Crystal; Space group; Case; Functional; Result
rock-salt LiF; -; Pd_Li, 1 in 27; PBEsol; "unit-cell edge length a 4.065 Å; average bond length at the dopant site (6 nearest neighbors) 2.256 Å; relative change in volume per atom 4.312 %"
CaCl2-type TiO₂; -; Bi_Ti, under -1.2% of biaxial strain in the (100) plane, 1 in 8; PBEsol; "unit-cell edge length a 4.539 Å; lattice parameter b 4.829 Å; c-axis lattice parameter 2.907 Å; average bond length at the dopant site (6 nearest neighbors) 2.152 Å; relative change in volume per atom 3.528 %"
Al₂GaAs₃; #156; -; PBE; "unit-cell edge length a 4.046 Å; c-axis lattice parameter 19.99 Å"
IrRu₂HfO₈; #47; -; PBE; "unit-cell edge length a 3.170 Å; lattice parameter b 6.537 Å; c-axis lattice parameter 6.556 Å"
Sn₂GeSiO₈; #47; In_Sn (site 2 of 2), 1 in 8; PBE; "unit-cell edge length a 3.037 Å; lattice parameter b 6.437 Å; c-axis lattice parameter 6.611 Å; average bond length at the dopant site (6 nearest neighbors) 2.137 Å; relative change in volume per atom 0.762 %"
Ti₂LaKO₆; #38; Ca_La, 1 in 4; LDA; "unit-cell edge length a 7.715 Å; lattice parameter b 5.447 Å; c-axis lattice parameter 5.447 Å; average bond length at the dopant site (12 nearest neighbors) 2.667 Å; relative change in volume per atom -0.422 %"
VNb₄Se₈; #194; I_Se (3-fold site), 1 in 16; r2SCAN; "unit-cell edge length a 6.992 Å; c-axis lattice parameter 12.92 Å; average bond length at the dopant site (3 nearest neighbors) 2.783 Å; relative change in volume per atom 1.284 %"
ordered Hf₀.₅Ti₀.₅Si; #166; -; PBEsol; "unit-cell edge length a 3.786 Å; c-axis lattice parameter 16.58 Å"
Ge₂Sb₂Te₅; #8; -; PBEsol; "unit-cell edge length a 13.35 Å; lattice parameter b 6.007 Å; c-axis lattice parameter 9.428 Å"
ScIn3O6; R3; Mg substituting for Sc, 1 in 4; LDA; "unit-cell edge length a 5.408 Å; c-axis lattice parameter 14.34 Å; average bond length at the dopant site (6 nearest neighbors) 2.105 Å; relative change in volume per atom -0.470 %"
stannite-type InZn₂CuSe₄; -; Hg_Cu, 1 in 4; PBE; "unit-cell edge length a 5.874 Å; c-axis lattice parameter 11.77 Å; average bond length at the dopant site (4 nearest neighbors) 2.702 Å; relative change in volume per atom 3.432 %"
NbHfN₂; #51; -; PBE; "unit-cell edge length a 5.515 Å; lattice parameter b 3.070 Å; c-axis lattice parameter 5.317 Å"
ordered Mg₀.₂₅Zn₀.₇₅O; #38; F_O (next to 1 Mg and 3 Zn), 1 in 16; LDA; "unit-cell edge length a 3.244 Å; lattice parameter b 7.760 Å; c-axis lattice parameter 7.746 Å; average bond length at the dopant site (4 nearest neighbors) 2.148 Å; relative change in volume per atom 1.923 %"
L11 NiCu; R-3m; -; PBEsol; "unit-cell edge length a 2.470 Å; c-axis lattice parameter 12.21 Å"
AlInAsSb; #160; Sn_In, 1 in 7; PBE; "unit-cell edge length a 4.404 Å; average bond length at the dopant site (4 nearest neighbors) 2.774 Å; relative change in volume per atom 0.806 %"
PtTi₃Si₄; #6; -; PBEsol; "unit-cell edge length a 4.922 Å; lattice parameter b 3.716 Å; c-axis lattice parameter 6.332 Å"